Task: estimate the HISS result for a Si dangling bond (backed by three C) with N in place of the Si near the interface of SiO2 on the polar faces of 4H-SiC (model 3) (4H-SiC(0001) Si-face/SiO$_{2}$, interface no. 1, 0.7 Å on the semiconductor side) (remark: one site in one model; shallow levels aren't counted).
Answer: favoured charge state with the Fermi energy at the 4H-SiC VBM 1 e and q at E$_{F}$ = E$_{CBM}$ (4H-SiC) -1 e